Computed values

Formula	Symmetry	System	Method	Remark	Result
Pt$_2$RbSe$_3$	R$\bar{3}$m, #166	-	LAK	doubtful: it includes the strain energy of another functional's geometry	energy of formation -0.80 eV per atom
ZrTaSe4	P-3m1	-	r2SCAN+D3(BJ)	-	density of states within about 0.4 eV of the Fermi level 0.352 states/eV per atom
CNbSnV	P$\bar{6}$m2, #187	neutral vacant Nb site, cell size N$_{atoms}$ = 32	DFT (PBEsol)	-	density of states within about 0.4 eV of the Fermi level 0.668 states/eV per atom
NiAs-type AlP	P63/mmc	In substituting for Al, 1 in 18	vdW-DF3-opt1	-	density of states within about 0.4 eV of the Fermi level 0.200 states/eV per atom
Ta2WB6	R-3m	-	MS-PBEl	-	energy of formation -0.41 eV per atom
MgNNi	P4/mmm, #123	(110) slab, 8.8 Å thick film	PET-OMat-S (machine-learned potential)	-	surface energy 0.76 J/m²
cation-ordered rock-salt Li$_3$NbO$_4$	-	As substitutional on O (next to 5 Li and 1 Nb), 1-in-16 replacement	BLYP	-	net spin moment of the cell 1 μB; largest spin moment on one atom 0.588 μB
NbV2C2	R-3m	(11-20) surface, 9.0 Å film	DFT (PBEsol)	-	mean distance to the nearest neighbour 1.996 Å; distance between the film's outermost nuclei 7.511 Å; shortest distance between two atoms 1.895 Å
CrMn3Te8	R-3m	sheet, 1 layer	HSE03	-	theoretical band gap 0.00 eV
Mo$_2$S$_4$Se$_3$TeV$_2$	Pm, #6	-	r2SCAN+D3(BJ)	-	density of states within about 0.4 eV of the Fermi level 0.229 states/eV per atom; spin polarisation near the Fermi level -37.75 %; largest spin moment on one atom 1.009 μB
Ir4Si5	P21/m	-	DFT (PBEsol)	-	density of states within about 0.4 eV of the Fermi level 0.203 states/eV per atom
Au$_2$CoSc$_3$	P4/mmm, #123	Zn substitutional on Au, 12.5% Zn substitution	HSE06 hybrid DFT	-	density of states within about 0.4 eV of the Fermi level 0.451 states/eV per atom; spin polarisation near the Fermi level 8.99 %; largest spin moment on one atom 1.651 μB
rhombohedral BiFeO$_3$	-	Te substitutional on Fe, 1-in-8 replacement	r2SCAN meta-GGA	-	substitution energy 4.08 eV
Ta6Mo	I4/mmm	(101) surface, 9.6 Å film	r2SCAN meta-GGA	-	theoretical band gap 0.00 eV
Cs6GaBAs4	C2	-	r2SCAN meta-GGA	-	mean distance from B to its 2 nearest neighbours 1.878 Å; mean distance from Ga to its 2 nearest neighbours 2.225 Å
Br$_2$Cl$_4$Rb$_2$Zr	C2/m, #12	-	DFT (PBEsol)	without LO-TO splitting	top optical phonon 308 cm⁻¹